First-principles data

Calculations on ScPdPtCu (#119) with r²SCAN yield a field gradient Vzz (Pt) of 22.0 ×10²¹ V/m² and a field gradient's asymmetry (Pt) of 0.00.
Calculations on VNiRuGe (#119) with r²SCAN yield a spin wave stiffness of 451 meV Å² and an exchange stiffness of 3.4 pJ/m.
With r²SCAN, we obtain for RhPd3Pt2 (#123) a field gradient Vzz (Pt) of -0.65 ×10²¹ V/m² and a field gradient's asymmetry (Pt) of 0.00.
With r2SCAN + spin-orbit coupling, we obtain for Cr2NiIr9 (P4/mmm) a magnetic anisotropy constant of -3.80 MJ/m³ and a magnetic anisotropy energy of -1.3 meV per magnetic atom.
Calculations on electrons in BaCu2P4 (Fddd) with HSE06 + spin-orbit coupling yield a Seebeck coefficient at 300 K (doping 1e+18 per cm³) of 0 μV/K.
With r²SCAN, we obtain for the 193Ir Mössbauer spectrum of V6CoIr (Pm-3) a quadrupole splitting (Ir) of 0.05 mm/s, a field gradient Vzz (Ir) of 0.32 ×10²¹ V/m² and a field gradient's asymmetry (Ir) of 0.82.
With r²SCAN, we obtain for Zr2Pt2Ge (#127) a field gradient Vzz (Ge) of 1.28 ×10²¹ V/m², a quadrupole coupling size (Ge) of 6.05 MHz and a highest NQR line (Ge) of 1.01 MHz.
Calculations on Au-197 Moessbauer spectrometry of Rb2AuVS4 (#70) with r2SCAN+rVV10 yield a quadrupole splitting (Au) of -1.55 mm/s, a field gradient Vzz (Au) of -14.5 ×10²¹ V/m² and a field gradient's asymmetry (Au) of 0.12.
Calculations on BaAu2AlSe4 (I222) with r2SCAN+rVV10 yield a quadrupole coupling size (Au) of 289 MHz and a highest NQR line (Au) of 145 MHz.
With r2SCAN with HSE06 band edges, we obtain for Eu substituting for Ba in double perovskite Ba2ZnMoO6 (under the most favorable growth conditions for the defect) (remark: further charges may be stable) a formation energy with Fermi level in mid gap of 0.39 eV.
With r²SCAN, we obtain for MnNi2Pt9 (#123) a net moment of 0.68 μB/atom.
Calculations on europium disilicide (EuSi2) (#141) with r2SCAN+U yield a Curie Weiss temperature of -61 K.
Calculations on SrMg3Ir (#129) with r²SCAN yield a field gradient Vzz (Ir) of -0.82 ×10²¹ V/m² and a field gradient's asymmetry (Ir) of 0.00.
With r2SCAN+U, we obtain for CaMn2AsO4 (C2) a quadrupole coupling size (As) of 184 MHz and a highest NQR line (As) of 96.8 MHz.
With r2SCAN shifted to the HSE06 gap, we obtain for CaBi(BO3)2 (#148) a refractive index at 589 nm of 2.87, a birefringence at long wavelengths of 0.228, a birefringence at 589 nm of 1.140 and an onset of direct absorption at 1 per μm of 1.28 eV.
Calculations on manganese(II) nitride (Mn3N2) (#167) with r2SCAN + spin-orbit coupling yield a magnetic anisotropy constant of 0.76 MJ/m³ and a magnetic anisotropy energy of 0.085 meV per magnetic atom.
With r2SCAN+rVV10 with HSE06 band edges, we obtain for the TiTe2/single-layer PbI2 contact (remark: this method failed a lab check: a barrier's change between two contacts, against spectra) an electron barrier of 0.658 eV.
Calculations on SrHgGa2Cl8 (R-3) with r2SCAN+rVV10 yield a field gradient Vzz (Hg) of 0.61 ×10²¹ V/m², a field gradient's asymmetry (Hg) of 0.00, a quadrupole coupling size (Hg) of 5.75 MHz and a highest NQR line (Hg) of 2.88 MHz.
With HSE06, we obtain for Sn substituting for Bi in Ca2BiF (#14) (remark: further charges may be stable) a transition level above valence band (+1/0) of 0.02 eV, a transition level below conduction band (+1/0) of 1.54 eV, a transition level above valence band (0/-1) of 0.32 eV and a transition level below conduction band (0/-1) of 1.24 eV.
Calculations on Sr3(BO3)2 (R-3c) (at 300 K) with r²SCAN yield a four phonon percent of heat carrying phonons scattering of 19 and a tunnelling percent of conductivity of 33.
Calculations on BiAsN (#12) with r2SCAN shifted to the HSE06 gap + spin-orbit coupling (remark: The value of refractive_index_at_long_wavelengths lies beyond what a crystal can have, so it's doubtful; The value of electronic_permittivity lies beyond what a crystal can have, so it's doubtful) yield a refractive index at long wavelengths of 10.55 and a refractive index at 589 nm of 1.50.
With r²SCAN, we obtain for the interface between amorphous Ti0.9Zr0.1O2 and GaSb (remark: a learned potential made the glass; this method failed its lab check) an insulator density of 3.494 g/cm³ and an insulator's optical permittivity of 4.691.
Calculations on Cs6I2Br3 (#12) with r2SCAN+rVV10 yield an energy above hull of 58 meV/atom, a cohesive energy of 2.81 eV/atom, a density of 3.50 g/cm³ and a formation energy with spin-orbit coupling of -1.715 eV/atom.
With r2SCAN+rVV10, we obtain for RbTlHg2Cl6 (#15) a field gradient Vzz (Hg) of -48.0 ×10²¹ V/m², a field gradient's asymmetry (Hg) of 0.12, a quadrupole coupling size (Hg) of 449 MHz and a highest NQR line (Hg) of 225 MHz.